ordered NiP$_{0.5}$As$_{0.5}$ (P$\bar{6}$m2), +2% biaxial strain in the (0001) plane by PET-OMAD-S (machine-learned potential) => total energy per atom referenced to zero strain 7.543 meV/atom, mean in-plane normal stress in the tension-positive convention 4.512 GPa
BaTe (Fm$\bar{3}$m), on the lattice of EuTe by PBEsol+U => calculated E$_{g}$^dir 1.149 eV
ordered Zr$_{0.25}$Ti$_{0.75}$Si (Cmc2$_{1}$), -3% biaxial strain in the (100) plane by DFT-r2SCAN => calculated band gap 0.00 eV
Al2NP (P-3m1) by r2SCAN+rVV10 => formation enthalpy -0.35 eV atom⁻¹